DFT results

Q: What does scalar-relativistic Hartree-Fock give for an isolated neutral Ru–Xe atom pair (lowest electronic state found, relative to the separated-atom limit) (remark: not checked against measurements)?
A: The pair potential V(r) at r = 2.4 Å is 1.929 eV, the pair potential V(r) at r = 2.6 Å is 1.091 eV, the pair potential V(r) at r = 2.8 Å is 0.661 eV, the pair potential V(r) at r = 3 Å is 0.426 eV and the pair potential V(r) at r = 3.25 Å is 0.261 eV.

Q: What does LAK on r²SCAN geometries give for an O atom (bonded to 3 In and 1 Ga; to 2 In and 1 Ga without the defect; 3.71 Å from the defect) at an O vacancy (charge +2; the missing O was bonded to 1 In, 1 Ga and 2 Zn; nearest metals Zn at 1.9 Å, In at 2.4 Å, Zn at 2.8 Å, Ga at 2.8 Å and Ga at 3.6 Å) in amorphous In-Ga-Zn oxide (In:Ga:Zn = 2:1:1) (remark: such values missed their lab check; a learned potential made the glass; includes a lasting rearrangement of the glass)?
A: The ¹⁷O quadrupole coupling constant (C_Q) is -3.93 MHz.

Q: What does ωB97M-V//r²SCAN+rVV10 give for NH2 on α-cristobalite SiO2(101) with 2.4 trimethylsiloxy and 2.4 OH groups per nm² (non-dissociative adsorption, θ = 0.61 nm⁻²) (remark: not checked against measurements; one of several forms of this termination; at best metastable, as a reacted form is lower in r2SCAN+rVV10)?
A: The E_slab+ads − E_slab − E_ads,free is -0.59 eV.

Q: What does DFT (PBEsol) give for Y-substituted wurtzite Al0.67Sc0.33N (16.7% cation-site substitution) ((0001) layer biaxially strained by +3%, one Al24Sc16Y8N48 quasirandom cell, no configurational averaging) (remark: the same calculation in r2SCAN+rVV10 missed its lab check)?
A: The electromechanical coupling coefficient k_t² is 24.2 %.